DFT results

Q: What does r2SCAN+rVV10 give for TaTiPtSe₆ (No. 8) (at 1 GPa)?
A: The first-shell Ti bond distance (max.) is 2.622 Å and the volumetric strain is -2.840 %.

Task: estimate the r2SCAN+SOC result for Zr₃Pd₄In₂ (No. 164) (at 3 GPa).
Answer: near-Fermi-level density of states (DOS, window half-width ≈ 0.2 eV) 0.492 states/eV per atom

Task: estimate the HSEsol result for Ag₂In₂GaSn₃ (No. 21) (-1% biaxial strain in the (100) plane) (remark: doubtful: it relaxed to a cell whose proportions differ from the given one's by over 8%).
Answer: calculated energy band gap 0.00 eV

Q: What does HSE06 give for TiV₄Mo (No. 65)?
A: The θD from the mean sound velocity is 411.1 K.